Rh(EtCp)(CO)2 adsorbed on Rh(111) precovered with 1.3 (EtCp) per nm², 1.57 nm² cell; RPBE//rev-vdW-DF2 (remark: the same calculation in rev-vdW-DF2 missed its lab check on clean surfaces); adsorption energy (negative if bound) -0.98 eV
Al(CH3)2Cl adsorbed on the Cl-precovered (7.5 nm⁻²), Al/Ni-terminated NiAl(110) surface, 0.94 nm² cell; RPBE//rev-vdW-DF2 (remark: the same calculation in rev-vdW-DF2 missed its lab check on clean surfaces; the layer rearranges into a higher form than its reference, and a lower one may exist; an adsorbed state may be short-lived); adsorption energy (negative if bound) 1.31 eV; change in adsorption energy from the clean surface (positive if weaker) 1.57 eV
SiMe3Cl adsorbed on bare amorphous Al2O3, coverage 0.90 per nm², intact; ωB97M-V//r²SCAN+rVV10 (remark: not checked against measurements; one small patch, and a learned potential made the glass; at best metastable, as a reacted form is lower in r2SCAN+rVV10); adsorption energy (negative if bound) -0.93 eV
I2* on Si-terminated RhSi(011) (MnP prototype, b < a < c) at a preadsorbed F coverage of 17.7 nm⁻², 1.58 nm² cell; rev-vdW-DF2 (remark: this method missed its lab check on clean surfaces; the surface itself rearranges; an adsorbed state may be short-lived; only a state on top of the layer, and a chemisorbed one may have been missed; the layer has a lower arrangement that the search missed; may include a further rebuilding of the surface); adsorption energy (negative if bound) -0.38 eV
Al(CH3)3 adsorbed on Mo(110) precovered with 10.7 O per nm², 1.12 nm² cell; RPBE//rev-vdW-DF2 (remark: the same calculation in rev-vdW-DF2 missed its lab check on clean surfaces; an adsorbed state may be short-lived; it may split as it lands; the layer has a lower arrangement that the search missed); adsorption energy (negative if bound) -0.22 eV
Mo(CO)6 on hydroxyl-covered β-Ga2O3(010), terminal OH density 5.8 nm⁻², bridging OH density 5.8 nm⁻², coverage 0.73 per nm², intact; ωB97M-V//r²SCAN+rVV10 (remark: not checked against measurements); adsorption energy (negative if bound) -0.78 eV
Al(dmap)(CH3)2 adsorbed on Al-terminated θ-CuAl2(001) precovered with 3.3 dmap per nm², 1.83 nm² cell, dmap: 1-dimethylamino-2-propoxide; optB88-vdW//rev-vdW-DF2 (remark: the same calculation in rev-vdW-DF2 missed its lab check on clean surfaces); adsorption energy (negative if bound) -0.86 eV
WF6 adsorbed on bare Ru(10-10), coverage 1.09 per nm², intact; rev-vdW-DF2 (remark: the same calculation in r2SCAN+rVV10 missed its lab check); adsorption energy (negative if bound) -1.87 eV